With r²SCAN, we obtain for orthorhombic ScPt2Si (#63) a magnetization M of 0.0 μB per atom.
Calculations on Ba2BiCl (R-3m) with r²SCAN+rVV10 yield a magnetization M of 0.0 μB per atom.
Calculations on tetragonal Ta4FeSi (#124) with r²SCAN yield a magnetization M of 0.0 μB per atom.
With HSE, we obtain for NiAs-type BeSe a magnetization M of 0.0 μB per atom.
With r²SCAN, we obtain for Na2Mg(CO3)2 (R-3) a magnetization M of 0.0 μB per atom.
With r²SCAN+rVV10, we obtain for orthorhombic K2CuTaSe4 (#70) a magnetization M of 0.0 μB per atom.
Calculations on La2CCl (R-3m) with r²SCAN yield a magnetization M of 0.0 μB per atom.
Calculations on α-CsPbI3 (Pm-3m) with r²SCAN+rVV10 yield a magnetization M of 0.0 μB per atom.
With r²SCAN, we obtain for Cs2GeF6 (Fm-3m) a magnetization M of 0.0 μB per atom.
Calculations on cubic Zn3BeTe4 (#215) with r²SCAN+rVV10 yield a magnetization M of 0.0 μB per atom.
With r²SCAN, we obtain for hexagonal ZrBeB (#187) a magnetization M of 0.0 μB per atom.
Calculations on L21 Ni2HfAl with r²SCAN yield a magnetization M of 0.0 μB per atom.